We ran r²SCAN ΔSCF on r²SCAN+rVV10 geometries on a surface N atom (bonded to 2 H, and to C of the adsorbate; donating an H bond to N; 0.5 Å below the adsorbate-free surface's top heavy atom) beside reacted Mo(CO)6 (turned into C6H2MoNO6 (with NH2 from the slab, on Si)) on amorphous Si₃N₄ with areal densities of 4.3 × 10¹⁴ NH₂/cm² and 4.3 × 10¹⁴ NH/cm² (coverage 0.86 per nm²) (remark: its lab check passed, but had no case like this; one small patch, and a learned potential made the glass; the surface is metastable, as it has a lower form; other products may be lower) and found that its N 1s binding energy (referenced to the vacuum level of the adsorbate-free surface, calibrated to one measured line) is 403.88 eV, its N 1s core-level shift with respect to the substrate line is 2.86 eV, its N 1s CLS in the initial-state approximation, relative to the substrate peak is 2.49 eV and its N 1s final-state shift vs. the substrate line is 0.37 eV.
We ran PBEsol ΔSCF on r²SCAN+rVV10 geometries on an N atom (bonded to 2 C and Hf) of intact adsorbed Hf(NMe2)4 on clean (100) surface of MgO (coverage 0.71 per nm²) (remark: its lab check passed, but had no case like this) and found that its N 1s binding energy (referenced to the vacuum level of the adsorbate-free surface, calibrated to one measured line) is 402.11 eV.
When an N atom (in C10H31N5Ta; bonded to H, 2 C and Ta; donating an H bond to O) of reacted Ta(NMe2)5 (turned into C10H31N5Ta (with H from the slab, on O)) on a-Al₂O₃ functionalized with OH at 7.2 groups/nm² (coverage 0.45 per nm²) is calculated with r²SCAN ΔSCF on r²SCAN+rVV10 geometries (remark: its lab check passed, but had no case like this; one small patch, and a learned potential made the glass; the surface is metastable, as it has a lower form; other products may be lower), the N 1s binding energy (referenced to the vacuum level of the adsorbate-free surface, calibrated to one measured line) is 404.52 eV.
When an N atom (in C4H13HfN2; bonded to 2 C and Hf, and to Hf of the surface) of the adsorbed product of the step O-Hf(NMe2)3* → O-HfH(NMe2)2* + MeN=CH2 (earlier: Hf(NMe2)4 binds at O-H and loses NMe2 as HNMe2) on hydroxylated monoclinic HfO2(-111), with 2.3 terminal OH and 2.3 bridging OH per nm² (coverage 0.76 per nm²) is calculated with HSE06 ΔSCF on r²SCAN+rVV10 geometries (remark: its lab check passed, but had no case like this; the product may have lower forms), the N 1s binding energy (referenced to the vacuum level of the adsorbate-free surface, calibrated to one measured line) is 403.21 eV.